Computed values

Crystal	Symmetry	Theory	Density of states within about 0.4 eV of the Fermi level [states/eV per atom]
CaNi₃CuB	P6/mmm, #191	r2SCAN+rVV10	0.358